Calculated properties

Q: What does HSE06 give for MgZnO2 (space group P3m1) (3 + 3 superlattice)?
A: The volume is 11.9 Å³ per atom.

Task: estimate the r²SCAN result for Hf3Zr3N2 (space group R-3) (2 + 2 superlattice).
Answer: density of states within about 0.4 eV of the Fermi level 0.667 states/eV per atom

Task: estimate the PBEsol result for ZrTaV4 (space group Pmma) (2 + 2 superlattice).
Answer: elastic Debye temperature 222.0 K

Q: What does PBEsol give for LaFePdSb2 (space group P4/nmm)?
A: The formation energy is -0.68 eV per atom.

Task: estimate the HSE06 result for Mg2SnSiN4 (space group Cm) (1 + 1 superlattice).
Answer: mean distance from Sn to its 4 nearest neighbours 2.041 Å and mean distance from Si to its 4 nearest neighbours 1.811 Å

Q: What does PBEsol give for Co2NiCuAl2In2 (space group Pmm2) (1 + 1 superlattice)?
A: The density of states within about 0.4 eV of the Fermi level is 0.524 states/eV per atom, the spin polarisation near the Fermi level is -2.36 % and the largest spin moment on one atom is 0.268 μB.

Q: What does r2SCAN+rVV10+SOC give for a sheet of chromium thiochloride (two layers, turned 180°, Cl over Cr) (remark: doubtful)?
A: The ionization energy is 6.99 eV.

Q: What does r2SCAN+D3(BJ) give for VSeS (space group P-3m1) (2 + 2 superlattice)?
A: The density of states within about 0.4 eV of the Fermi level is 0.648 states/eV per atom.

Q: What does PBEsol give for ZrTa3Al2 (space group Fmm2)?
A: The formation energy is -0.17 eV per atom.

Q: What does LAK give for CoNiInBi (space group Pmn2_1) (remark: doubtful: it includes the strain energy of another functional's geometry)?
A: The formation energy is 0.39 eV per atom.

Task: estimate the PBEsol+DMFT result for La2Ir3NiAs2P2 (space group P-4m2) (1 + 1 superlattice).
Answer: largest lasting moment of a d shell in the paramagnet 0.100 μB, largest instantaneous moment of a d shell 0.995 μB and mass enhancement of the quasiparticles 1.084

Q: What does PBEsol give for LuScSe2 (space group P-3m1) (4 + 4 superlattice)?
A: The volume is 20.6 Å³ per atom.

Task: estimate the PBEsol result for Hf2RuRh (space group P4/mmm) (4 + 4 superlattice).
Answer: formation energy -0.80 eV per atom

Task: estimate the PBEsol result for Ir2SiGeP2 (space group Pm) (2 + 2 superlattice).
Answer: bulk modulus 197 GPa

Task: estimate the LDA result for delta′-dititanium nitride (space group I4_1/amd).
Answer: density of states within about 0.4 eV of the Fermi level 0.499 states/eV per atom

Task: estimate the MACE-MPA-0 (machine-learned potential) result for Lu2NiIrAl4 (space group Amm2) (1 + 1 superlattice).
Answer: bulk modulus 106 GPa

Q: What does rVV10 give for TaNbS4 (space group P-6m2) (1 + 1 superlattice)?
A: The bulk modulus is 53 GPa.

Q: What does r²SCAN give for chalcopyrite zinc tin diphosphide (space group I-42d)?
A: The formation energy is -0.27 eV per atom.
In the lab, it shows a formation enthalpy of -86.6 kJ/mol.

Task: estimate the r²SCAN result for Zr8MnNi (space group C2/m) (1 + 1 superlattice).
Answer: density 6.858 g/cm³, mean distance to the nearest neighbour 2.758 Å, lattice constant a 11.34 Å, lattice constant b 3.267 Å, lattice constant c 11.03 Å and β of the conventional cell 92.14 °

Task: estimate the BLYP result for tetragonal strontium molybdate(VI).
Answer: hole mass (harmonic mean over directions) 2.607 m_e

Q: What does optB88-vdW give for YPt2Ge (space group P6_3/mmc) (remark: doubtful: it includes the strain energy of another functional's geometry)?
A: The formation energy is -0.98 eV per atom.

Q: What does LDA give for Fe2Pt2NiAuCu2 (space group P-4m2) (1 + 1 superlattice)?
A: The formation energy is -0.05 eV per atom.

Q: What does LDA give for TlSb2 (space group P6/mmm)?
A: The formation energy is 0.07 eV per atom.

Q: What does TASK give for tetragonal germanium oxide?
A: The onset of strong absorption (10 per μm) is 6.088 eV, the reflectance at 589 nm is 8.939 %, the refractive index at 589 nm is 1.853, the extinction coefficient at 589 nm is 0.000, the refractive index at 193 nm is 2.067 and the extinction coefficient at 193 nm is 0.183.
Experiment gives it a refractive index of 2.016 (crystalline, 6-coordinated Ge, at 589 nm, mean over crystal directions if anisotropic).